{"compound": "monoclinic zirconia", "space_group": "P2₁/c, #14", "system": "Zn atom occupying a Zr lattice site, on 1 of 8 sublattice sites", "method": "PBEsol", "substitution energy [eV]": 10.5}